DFT results

crystal	symmetry	case	theory	remark	result
Pb3SnS4	Amm2	neutral Sn-on-S antisite (next to 3 Pb and 2 Sn), 24-atom cell	PBEsol+SOC	doubtful	total magnetization of the cell 0.413 μB; largest local magnetic moment (spin contribution) 0.060 μB; largest orbital moment magnitude on any atom 0.002 μB
orthorhombic strontium stannate (SrSnO3)	Imma, no. 74	vanadium substitutional on Sn, 1 out of 6	DFT-PBEsol	-	total magnetization of the cell 1 μB; largest local magnetic moment (spin contribution) 0.814 μB